Computed values

PBEsol gives beta-GaLiO2 a calculated band gap of 3.26 eV. Experiment gives it a band gap of 5.2 eV.

PBEsol gives cubic SbZn3 (Pm-3m) a calculated band gap of 0.00 eV.

PET-MAD-S 1.6+D3(BJ) (machine-learned potential) predicts that MgZnSSe (P3m1) has a mean atomic volume of 22.4 Å³ per atom.

PBEsol predicts that orthorhombic SSe2Sn3 (Cmmm) ([100]–[001] shear strain: +2.4%) has a strain energy Es of 0.835 meV per atom and a σ_shear of 0.435 GPa.